Calculated properties

| Crystal | Space group | Case | Method | Remark | Result |
|---|---|---|---|---|---|
| amorphous Ga-Zn oxide (Ga:Zn = 1:1) | - | Zn atom (bonded to 4 O; 2.68 Å from the defect) at an O vacancy holding one H (charge -1; as H on metal; the missing O was bonded to 1 Ga and 3 Zn; nearest metals Ga at 1.8 Å, Zn at 2.6 Å, Zn at 2.6 Å, Zn at 2.7 Å and Ga at 2.8 Å) | HSE06 on r2SCAN geometries | such values missed their lab check; a learned potential made the glass; metals trap two of the electrons; includes a lasting rearrangement of the glass | ⁶⁷Zn C_Q 31.1 MHz |
| amorphous indium gallium zinc oxide with an atomic ratio of In:Ga:Zn = 4:1:1 | - | In atom (bonded to 5 O; 2.61 Å from the defect) at an O vacancy holding one H (charge +1; as H on metal; the missing O was bonded to 2 In and 1 Ga; nearest metals Ga at 1.7 Å, In at 2.4 Å, In at 2.6 Å, In at 3.3 Å and In at 3.6 Å) | DFT-r2SCAN | such values missed their lab check, which had only other elements; a learned potential made the glass; the sign means little, as η is near 1 | ¹¹⁵In quadrupolar coupling constant C_Q 226 MHz; quadrupolar asymmetry 0.99 |
| the reaction N2H4* → 2 NH2* on Rh(211) precovered with 1.7 (MeCp) per nm² | - | 1.78 nm² cell | rev-vdW-DF2 | this method missed its lab check on clean surfaces' barriers; the layer has a lower arrangement that the search missed; any barrier to entering the layer is left out | ETS relative to the gas-phase reactant -1.08 eV |
| RhCl(CO)2 on Al/Rh-terminated RhAl(110) with 5.9 preadsorbed CH3 per nm² | - | simulation cell of 1.01 nm² in the surface plane | rev-vdW-DF2 | this method missed its lab check on clean surfaces; it may split as it lands | binding energy to the surface (negative if bound) -2.62 eV |
| interstitial H near the Al2O3/In-terminated InAs(001) interface | - | 0.1 Å into the amorphous Al2O3 from interface 2, the lower cation-terminated (001) face of InAs against Al2O3, bonded to 1 O at charge +1, bonded to 1 O at charge -1 | DFT-HSE06 | one site in one model; one charge is only metastable; includes a wider rearrangement of the stack; the H stays a proton, with its electrons on the stack's own atoms; an unsure charge correction; this method missed its lab check; includes rebonding | mass-weighted distortion ΔQ (+1/-1) 10.7 amu^½ Å |
| Al7BN8 | Cm | Ca_{B} center, ordered compound, μi set to the pure elements | rev-vdW-DF2 with HSE06 band edges | not converged with the cell's size; not checked against measurements | formation energy (EF = Eg/2) -0.62 eV; q minimizing the formation energy E_f(q) at EF = Eg/2 above the VBM -1 e |
| monolayer of WSe2 | - | one impact of a neutral 25 eV Ar atom, incident along the normal, aimed at a point 0.1 Å from the middle of the widest gap between the top atoms, on a line that passes 1.81 Å from Se at the top and 1.94 Å from Se at the top, slab at 0 K, at the moment of the greatest force on the projectile | PBEsol on r2SCAN geometries | not checked against measurements; one trajectory, not a mean | E_pot − E_pot(slab at rest, projectile at ∞) 11.08 eV |
| α-cristobalite SiO2(101) surface with 4.9 single silanol groups per nm² | - | band of the Si-O stretch of OH bonded to Si (mixed with the bend of OH bonded to Si; motion of the slab's own bonds; 5 modes per cell) at the reacting site before the step Y-O-H* + HfCl4 → Y-O-HfCl3* + HCl (earlier: YCp3 binds at O-H and loses Cp as CpH, then H2O replaces the grafted group's Cp with OH, releasing CpH (twice)), lateral cell size 1.6 nm² | rev-vdW-DF2 | one OH had gained or lost an atom beforehand, which the equation doesn't show | d_avg of the bonds involved in the stretching mode 1.645 Å |
| reaction Al(N(CH3)2)(Cp)* → Al(Cp)* + N(CH3)2* on Al/Cu-terminated θ-CuAl2(101) | - | - | optB88-vdW//rev-vdW-DF2 | the same calculation in rev-vdW-DF2 missed its lab check | activation energy (Ea) relative to the adsorbed reactant state 0.44 eV |
| gas-phase ligand-exchange reaction TiH(CH3)Cl2 + SiH4 → TiH2(CH3)Cl + SiH3Cl | - | - | ωB97X-D3(BJ) | - | Ti-H bond length in the first product (bond formed by the reaction) 1.69 Å; Ti–H Mayer bond order in the first product (new bond) 0.97; q_Hirshfeld(Ti) in product 1 0.51 e; interatomic distance R(Si-Cl) of the newly created bond in the second product 2.05 Å; second-product Mayer bond order for the newly created Si–Cl bond 1.13; q(Si) (Hirshfeld, second product) 0.34 e |
| reaction Ru(Me-amd)2(CO)2* → Ru(Me-amd)(CO)2* + Me-amd* on Ru(0001) precovered with 10.1 H per nm² | - | 1.59 nm² cell, Me-amd: N,N'-dimethylacetamidinate | r2SCAN+rVV10//rev-vdW-DF2 | the same calculation in rev-vdW-DF2 missed its lab check on clean surfaces' barriers; the search may have missed a lower arrangement of the layer; the clean surface was searched harder than the layer; it binds differently on the clean surface | ΔΔE_TS (covered − clean, each vs. gas phase) 1.20 eV |
| gaseous Cu(acac)(thf) | - | name: (acetylacetonato)(tetrahydrofuran)copper | PBE0-D3(BJ)//ωB97X-D3(BJ) | not checked against measurements | IE_ad 6.13 eV |